DFT results

Calculations on YCu2Ge2 in I4/mmm with r2SCAN+rVV10 yield a net spin moment of 0.0 μ_B/atom.
Calculations on CaRh6P4 in P-6m2 with anisotropic Eliashberg theory in PBEsol yield a superconducting critical temperature T<sub>c</sub> (anisotropic Migdal–Eliashberg) of 2.3 K.
Calculations on Pb<sub>3</sub>GeS<sub>4</sub> in P-1 with r2SCAN, of the electrons alone, at long wavelengths yield a RI of 3.238 and a double refraction of 0.179.
Calculations on Rb2HfCl6 in P-3m1 (temperature: 300) with Boltzmann equation in PET-MAD, on a structure that the potential relaxed and DFT didn't yield a phonon ⟨Γ/ω⟩ at 300 K (MLIP, BTE) of 10.5 %.